Simulation summary

When HgGa2Se3 [No. 11] is calculated with r2SCAN, the net magnetic moment is 0.00 μB/atom.

We ran r2SCAN on AlPO4 [P21] and found that its net magnetic moment is 0.00 μB/atom.

We ran r2SCAN on ordered Mg0.5Cd0.5O [No. 166] and found that its net magnetic moment is 0.00 μB/atom.

We ran r2SCAN on YLF (lithium yttrium fluoride) and found that its net magnetic moment is 0.00 μB/atom.

When Rb2Mn(HPO4)(H2PO4)F2 [No. 4] is calculated with r²SCAN+U (remark: the magnetic order is undecided), the net magnetic moment is 0.22 μB/atom.

We ran r2SCAN on SmRh2Ge2 [No. 139] (remark: 4f moments left out) and found that its net magnetic moment is 0.00 μB/atom.

We ran r2SCAN on TiVW2 [No. 225] and found that its net magnetic moment is 0.00 μB/atom.

When Mn24Co5 [C2] is calculated with r2SCAN, the net magnetic moment is 0.00 μB/atom.

We ran r2SCAN on Cs2Mn3S4 [No. 72] and found that its net magnetic moment is 0.00 μB/atom.

When Pr2Co2SnC [No. 71] is calculated with r2SCAN (remark: 4f moments left out), the net magnetic moment is 0.00 μB/atom.

We ran r2SCAN on Cs2NaAlF6 [Fm-3m] and found that its net magnetic moment is 0.00 μB/atom.

When Li4Sr3P4 [Immm] is calculated with r²SCAN+rVV10, the net magnetic moment is 0.00 μB/atom.

We ran HSE06 on PtP2 (platinum diphosphide) [No. 15] and found that its net magnetic moment is 0.00 μB/atom.

When La2NiCu3 [No. 44] is calculated with r2SCAN, the net magnetic moment is 0.00 μB/atom.

We ran r2SCAN on Na2Ca(SO4)2 (sodium calcium sulfate) [No. 15] and found that its net magnetic moment is 0.00 μB/atom.

When Cu3VSe2S2 [No. 35] is calculated with r2SCAN, the net magnetic moment is 0.00 μB/atom.

We ran r2SCAN on ThGeSe [No. 139] and found that its net magnetic moment is 0.00 μB/atom.

When MgHgPb2As4 [I-4] is calculated with r²SCAN+rVV10, the net magnetic moment is 0.00 μB/atom.

We ran r2SCAN on Fe3Ga2 [No. 166] and found that its net magnetic moment is 1.31 μB/atom.

We ran r2SCAN on MgPtSn [F-43m] and found that its net magnetic moment is 0.00 μB/atom.

When In2Ti5N3 [No. 166] is calculated with r2SCAN, the net magnetic moment is 0.00 μB/atom.

We ran HSE06 on Sr5Ta4O15 [No. 164] and found that its net magnetic moment is 0.00 μB/atom.

When C5H8S2 [No. 14] is calculated with r²SCAN+D4, the net magnetic moment is 0.00 μB/atom.

We ran r2SCAN on Y2O2(CN2) (yttrium dioxymonocyanamide) [No. 194] and found that its net magnetic moment is 0.00 μB/atom.